{"formula": "Sb3Ga2PAs4", "sg": "R3m", "xc": "PET-OMat-S (machine-learned potential)", "remark": "doubtful: the cells may differ in a second way, such as a distortion that only some of them made, so their differences needn't come from the stated change", "c44 [GPa]": 20.55, "polycrystalline Poisson's ratio ν (Hill average)": 0.279, "longitudinal wave velocity of the polycrystalline aggregate [km s⁻¹]": 3.688, "polycrystalline transverse sound velocity [km s⁻¹]": 2.041, "θD from the mean sound velocity [K]": 231.1}
{"formula": "CoWGe", "sg": "P-62m", "xc": "PET-OMat-S (machine-learned potential)", "c44 [GPa]": 107.0, "polycrystalline Poisson's ratio ν (Hill average)": 0.318, "longitudinal wave velocity of the polycrystalline aggregate [km s⁻¹]": 5.228, "polycrystalline transverse sound velocity [km s⁻¹]": 2.700, "θD from the mean sound velocity [K]": 377.8}
{"formula": "fcc palladium", "xc": "DFT (r2SCAN)", "c44 [GPa]": 63.17, "polycrystalline Poisson's ratio ν (Hill average)": 0.397, "longitudinal wave velocity of the polycrystalline aggregate [km s⁻¹]": 4.521, "polycrystalline transverse sound velocity [km s⁻¹]": 1.869, "θD from the mean sound velocity [K]": 255.5, "lab value": "C44 = 71.6 GPa (fcc), Poisson's ratio = 0.39 (296 K, annealed), longitudinal speed of sound = 4.599 km/s (298 K, quasi-isotropic), transverse speed of sound = 1900 m/s (fcc), Debye temperature = 274 K (bulk value)"}
{"formula": "PbCdCe3Ca3", "sg": "R-3m", "xc": "MACE-MPA-0 (machine-learned potential)", "c44 [GPa]": 16.15, "polycrystalline Poisson's ratio ν (Hill average)": 0.243, "longitudinal wave velocity of the polycrystalline aggregate [km s⁻¹]": 3.074, "polycrystalline transverse sound velocity [km s⁻¹]": 1.791, "θD from the mean sound velocity [K]": 188.9}